When a thin film exposing the (101) face of Pt3Ga (t ≈ 9 Å, outermost Pt atoms replaced with Co) is calculated with HSE06 hybrid DFT, the WF is 4.8 eV.
We ran r2SCAN meta-GGA on a (110)-oriented surface of NbRhAl2 in P4/mmm, no. 123 (thickness t = 8.3 Å) and found that its WF is 4.4 eV.